Calculated properties

transition-state theory on rev-vdW-DF2//r²SCAN+rVV10 gives the reaction O-H* + MoO2Cl2 → O-MoO2Cl* + HCl at a full inhibitor layer of bis(dimethylamino)dimethylsilane (bound by SiMe2(NMe2)2 + H* → SiC4H12N* + C2H7N; 2.1 per nm²), less one molecule per cell, on amorphous SiO2 with 4.1 OH per 100 Å² of surface (in-plane cell area 1.45 nm², pressure of the gas 10 Pa) (remark: not checked against measurements; a higher saddle may lie on the way; an unconfirmed saddle; one patch of a glass that a learned potential made; the reference layer relaxed to a lower form; the slab has a lower form; with estimated vibrations) a log10(net TOF / s⁻¹) at 250 °C, without competing reactions of -3.2, a log10(net TOF / s⁻¹) at 400 °C, without competing reactions of -2.7 and a log10(net TOF / s⁻¹) at 550 °C, without competing reactions of -2.3. transition-state theory on optB88-vdW//r²SCAN+rVV10 predicts that the reaction NH2* + OctPO3H2 → C8H18O3P* + NH3 (OctPO3H2 = octylphosphonic acid) on amorphous Si3N4 surface with 4.3 NH2 nm⁻² and 4.3 NH nm⁻² (in-plane cell area 2.33 nm², pressure of the gas 10 Pa) (remark: r2SCAN+rVV10 missed its lab check on sticking probabilities; its edge-sharing tetrahedra may be unusually reactive; one patch of a glass that a learned potential made; other bonds change too; the slab has a lower form; with estimated vibrations) has a log10(net TOF / s⁻¹) at 150 °C, without competing reactions of 4.2, a log10(net TOF / s⁻¹) at 250 °C, without competing reactions of 4.2, a log10(net TOF / s⁻¹) at 350 °C, without competing reactions of 4.2 and a log10(net TOF / s⁻¹) at 450 °C, without competing reactions of 4.1. transition-state theory on HSE06-D3(BJ)//r²SCAN+rVV10 predicts that the reaction O-[C3H9Si]* + MoO2Cl2 → O-MoOCl2(O[C3H9Si])* at a full inhibitor layer of chlorotrimethylsilane (bound by SiMe3Cl + H* → SiC3H9* + HCl; 2.7 per nm²) on amorphous Al2O3 with 7.2 OH per 100 Å² of surface (in-plane cell area 1.11 nm², pressure of the gas 10 Pa) (remark: not checked against measurements; one patch of a glass that a learned potential made; the product can fall back, so it assumes a further step that takes 1 s; the slab has a lower form; with estimated vibrations) has a log10(net TOF / s⁻¹) at 250 °C, without competing reactions of -9.3, a log10(net TOF / s⁻¹) at 400 °C, without competing reactions of -9.9 and a log10(net TOF / s⁻¹) at 550 °C, without competing reactions of -10.7. transition-state theory on rev-vdW-DF2//r²SCAN+rVV10 predicts that the reaction [C5H7O2]* + Ru(tmm)(CO)3 → [C5H7O2]Ru(tmm)(CO)2* + CO (Ru(tmm)(CO)3 = tricarbonyl(trimethylenemethane)ruthenium) at a full inhibitor layer of acetylacetone (enol) (bound by Hacac + OH* → C5H7O2* + H2O; 3.3 per nm²) on amorphous HfO2 with 6.7 OH per 100 Å² of surface (in-plane cell area 1.19 nm², pressure of the gas 10 Pa) (remark: not checked against measurements; one patch of a glass that a learned potential made; with estimated vibrations) has a log10(net TOF / s⁻¹) at 150 °C, without competing reactions of -23.4, a log10(net TOF / s⁻¹) at 250 °C, without competing reactions of -19.1 and a log10(net TOF / s⁻¹) at 350 °C, without competing reactions of -16.0. transition-state theory on r²SCAN+rVV10 gives the reaction [C6H17N2Si]* + Ta(NMe2)5 → NMe2* + [C6H17N2Si]Ta(NMe2)4* (Ta(NMe2)5 = pentakis(dimethylamido)tantalum) at a full inhibitor layer of bis(dimethylamino)dimethylsilane (bound by SiMe2(NMe2)2 → SiC6H17N2* + ½ H2; 1.9 per nm²) on clean (0001) facet of Ru (in-plane cell area 1.57 nm², pressure of the gas 10 Pa) (remark: not checked against measurements; from a constrained structure, not a true saddle; the final products' energy is unknown; with estimated vibrations) a log10(net TOF / s⁻¹) at 150 °C, without competing reactions of -37.6, a log10(net TOF / s⁻¹) at 250 °C, without competing reactions of -31.7 and a log10(net TOF / s⁻¹) at 350 °C, without competing reactions of -27.7. transition-state theory on r²SCAN+rVV10 gives the reaction Mo(PhEt)2 → C16H19Mo* + H* (by C-H scission; Mo(PhEt)2 = bis(ethylbenzene)molybdenum) at a full inhibitor layer of butanethiol (bound by BuSH → C4H9S* + ½ H2; 5.9 per nm²), less one molecule per cell, on clean (110) facet of Mo (in-plane cell area 1.54 nm², pressure of the gas 10 Pa) (remark: not checked against measurements; a structure isn't fully relaxed; an unconfirmed saddle; assumes that the H is carried off; with estimated vibrations) a log10(net TOF / s⁻¹) at 150 °C, without competing reactions of -13.1, a log10(net TOF / s⁻¹) at 250 °C, without competing reactions of -11.0 and a log10(net TOF / s⁻¹) at 350 °C, without competing reactions of -9.6. transition-state theory on r²SCAN+rVV10 predicts that the reaction HfCp(NMe2)3 → C11H22HfN3* + H* (by C-H scission; HfCp(NMe2)3 = (cyclopentadienyl)tris(dimethylamido)hafnium) at a full inhibitor layer of 1-octanethiol (bound by OctSH → C8H17S* + ½ H2; 6.1 per nm²) on clean (111) facet of Cu (in-plane cell area 1.48 nm², pressure of the gas 10 Pa) (remark: not checked against measurements; a structure isn't fully relaxed; a surface atom is drawn up, over an unknown barrier; from a constrained structure, not a true saddle; its electronic state is in doubt; the final products' energy is unknown; with estimated vibrations) has a log10(net TOF / s⁻¹) at 150 °C, without competing reactions of -57.6, a log10(net TOF / s⁻¹) at 250 °C, without competing reactions of -47.1 and a log10(net TOF / s⁻¹) at 350 °C, without competing reactions of -39.9. transition-state theory on HSE06-D3(BJ)//r²SCAN+rVV10 gives the reaction MoO2(acac)2 → MoO2(acac)* + acac* (MoO2(acac)2 = bis(acetylacetonato)dioxomolybdenum) on amorphous TiO2 with 4.1 OH per 100 Å² of surface (in-plane cell area 1.46 nm², pressure of the gas 10 Pa) (remark: r2SCAN+rVV10 missed its lab check on sticking probabilities; a higher saddle may lie on the way; a lower, reacted state exists; an unconfirmed saddle; an upper limit; crowded by its periodic images; one patch of a glass that a learned potential made; the product can fall back, so it assumes a further step that takes 1 s) a log10(net TOF / s⁻¹) at 150 °C, without competing reactions of 2.2, a log10(net TOF / s⁻¹) at 250 °C, without competing reactions of 1.6, a log10(net TOF / s⁻¹) at 350 °C, without competing reactions of -0.4 and a log10(net TOF / s⁻¹) at 450 °C, without competing reactions of -2.8. transition-state theory on optB88-vdW//r²SCAN+rVV10 predicts that the reaction Hf(NMe2)4 → Hf(NMe2)3* + NMe2* (Hf(NMe2)4 = tetrakis(dimethylamido)hafnium) at a full inhibitor layer of diethyl sulfide (bound by Et2S → C2H5S* + C2H5*; 2.7 per nm²) on clean (110) facet of W (in-plane cell area 1.48 nm², pressure of the gas 10 Pa) (remark: not checked against measurements; the inhibitors move aside, over an unknown barrier; the product can fall back, so it assumes a further step that takes 1 s; with estimated vibrations) has a log10(net TOF / s⁻¹) at 150 °C, without competing reactions of -31.2, a log10(net TOF / s⁻¹) at 250 °C, without competing reactions of -29.0 and a log10(net TOF / s⁻¹) at 350 °C, without competing reactions of -27.5. transition-state theory on r²SCAN+rVV10 predicts that the reaction CoCp2 → C10H9Co* + H* (by C-H scission; CoCp2 = bis(cyclopentadienyl)cobalt) on Cu2O(100) with 5.6×10¹⁴ cm⁻² bridging OH (copper native oxide model) (in-plane cell area 1.43 nm², pressure of the gas 10 Pa) (remark: this method missed its lab check on sticking probabilities; a by-product's leaving isn't counted; a higher saddle may lie on the way; the product can fall back, so it assumes a further step that takes 1 s; with estimated vibrations) has a log10(net TOF / s⁻¹) at 150 °C, without competing reactions of -6.7, a log10(net TOF / s⁻¹) at 250 °C, without competing reactions of -5.8, a log10(net TOF / s⁻¹) at 350 °C, without competing reactions of -6.6 and a log10(net TOF / s⁻¹) at 450 °C, without competing reactions of -7.6. transition-state theory on optB88-vdW//r²SCAN+rVV10 predicts that the reaction [C5H4N]* + Ru(chd)(CO)3 → [C5H4N]Ru(chd)(CO)2* + CO (Ru(chd)(CO)3 = tricarbonyl(1,3-cyclohexadiene)ruthenium) at a full inhibitor layer of pyridine (bound by pyridine → C5H4N* + ½ H2; 4.5 per nm²), less one molecule per cell, on clean TiN(100) surface (in-plane cell area 1.78 nm², pressure of the gas 10 Pa) (remark: not checked against measurements; a by-product's leaving isn't counted; a spectator ligand has slipped on or left its metal; from a constrained structure, not a true saddle; other bonds change too; with estimated vibrations) has a log10(net TOF / s⁻¹) at 150 °C, without competing reactions of -25.5, a log10(net TOF / s⁻¹) at 250 °C, without competing reactions of -21.2 and a log10(net TOF / s⁻¹) at 350 °C, without competing reactions of -18.2.